Computed values

Q: What does PBEsol ΔSCF on r2SCAN geometries give for Sc on Zr's site next to a vacancy of O in monoclinic ZrO2 in P21/c (charge -1, on the O site with 4 Zr at 2.15 to 2.27 Å, atom: Sc with 6 O at 2.05 to 2.30 Å, part of the defect) (remark: such values missed their lab check, which had only other elements)?
A: The ΔEB(Sc 2p) relative to Sc_Zr (q = -1) is -0.70 eV.

Q: What does PBEsol ΔSCF on r2SCAN geometries give for the scandium-germanium pair (ScAl–GeAl) in wurtzite AlN (charge -1, atom: Sc with 4 N at 1.99 to 2.14 Å, part of the defect) (remark: such values missed their lab check, which had only other elements)?
A: The ΔEB(Sc 2p) relative to Sc_Al (q = 0) is -0.92 eV.

Q: What does PBEsol ΔSCF on r2SCAN geometries give for the scandium-cadmium pair (ScGa–CdGa) in wurtzite GaN in P63mc (charge -1, atom: Sc with 4 N at 2.01 to 2.08 Å, part of the defect) (remark: such values missed their lab check, which had only other elements)?
A: The ΔEB(Sc 2p) relative to Sc_Ga (q = 0) is -0.59 eV.

Task: estimate the PBEsol ΔSCF on r2SCAN geometries result for the scandium-fluorine pair (ScSi–FC) in 4H-CSi (4H polytype, charge +2, on the C site with 4 Si at 1.88 to 1.90 Å and the Si site with 4 C at 1.88 to 1.89 Å, atom: Sc with 3 C at 2.08 to 2.14 Å and 1 F at 2.09 Å, part of the defect) (remark: such values missed their lab check, which had only other elements).
Answer: ΔEB(Sc 2p) relative to Sc_Si (q = -1) 1.95 eV

Q: What does r2SCAN ΔSCF give for the scandium-sodium pair (ScMg–NaMg) in B1 MgO (charge 0, atom: Sc with 6 O at 2.08 to 2.13 Å, part of the defect) (remark: such values missed their lab check, which had only other elements)?
A: The ΔEB(Sc 2p) relative to Sc_Mg (q = +1) is -0.45 eV, the initial-state term of ΔEB(Sc 2p) (reference: Sc on the Mg site, defect charge +1) is -0.44 eV and the final-state screening term in ΔEB(Sc 2p) relative to Sc_Mg(q = +1) is -0.01 eV.